DFT results

* atomic Al adsorbed on Al-terminated RuAl(100) precovered with 20.5 O per nm², 1.07 nm² cell: r2SCAN+rVV10//rev-vdW-DF2 (remark: the same calculation in rev-vdW-DF2 missed its lab check on clean surfaces; the surface itself rearranges; an adsorbed state may be short-lived; the layer has a lower arrangement that the search missed; may include a further rebuilding of the surface) ΔE_form vs. Al(s) -2.95 eV, change in adsorbate binding energy from the clean surface (positive = weakened, negative = strengthened) -4.00 eV